Compound & System & Theory & Remark & H binding energy, interstitial reference 4.8 Å into the GaN (positive = bound), n-type limit with E$_F$ at the GaN CBM [eV] \\
\hline
N vacancy plus H close to the interface between SiO$_2$ and a polar face of GaN & 1.3 Å deep in GaN, interface 1, Ga-face (0001) GaN/SiO$_2$ & r2SCAN meta-GGA & one site in one model; the defect moves or rebonds away from this site; includes a wider rearrangement of the stack; its depth differs with its charge; not checked against measurements & 2.98 \\